{"formula": "Co2LuLaSi2", "sg": "Imma, No. 74", "case": "+1.2% uniaxial strain along [100]", "xc": "PBEsol", "volume [Å^3/atom]": 18}